{"formula": "Hf₄C₂SiSn", "sg": "P6̄m2", "xc": "PBEsol", "single-crystal elastic constant C33 [GPa]": 286.9, "single-crystal elastic constant C44 [GPa]": 117.8, "ν (Hill average)": 0.234, "speed of sound (longitudinal, polycrystalline) [km s⁻¹]": 5.107, "polycrystalline transverse sound velocity [km s⁻¹]": 3.008, "elastic-constant Debye temperature T_D [K]": 393.5}
{"formula": "Y₂InN", "sg": "P6₃/mmc", "xc": "PBEsol", "single-crystal elastic constant C33 [GPa]": 171.6, "single-crystal elastic constant C44 [GPa]": 49.75, "ν (Hill average)": 0.254, "speed of sound (longitudinal, polycrystalline) [km s⁻¹]": 5.107, "polycrystalline transverse sound velocity [km s⁻¹]": 2.933, "elastic-constant Debye temperature T_D [K]": 353.8}